Simulation summary

- bare Ag(111) following sulfur adsorption, 4.6 × 10¹⁴ cm⁻² S added, reaction S(g) → S(surface), surface unit cell of 0.86 nm²: RPBE//r2SCAN+rVV10 (remark: r2SCAN+rVV10 missed its lab check; a rebuilt layer, which a real surface needn't reach) average reaction energy from zero to this coverage -3.09 eV
- the reaction NbCl5* → NbCl4* + Cl* on Si-terminated NbSi2(10-12) precovered with 6.5 CH3 per nm², 1.53 nm² cell: harmonic transition-state theory on rev-vdW-DF2 (remark: this method missed its lab check on clean surfaces' barriers; the surface itself rearranges; includes a transfer of charge that depends on the cell, and is probably overstated; the layer rearranges into a higher form than its reference, and a lower one may exist; may include a further rebuilding of the surface; getting through the layer probably has a higher barrier; may be too fast, as any rise to the separated fragments isn't counted) log10 of the rate constant of the forward reaction in s⁻¹ at 200 °C -1.2, log10 of the rate constant of the forward reaction in s⁻¹ at 300 °C 0.7, log10 of the rate constant of the forward reaction in s⁻¹ at 400 °C 2.1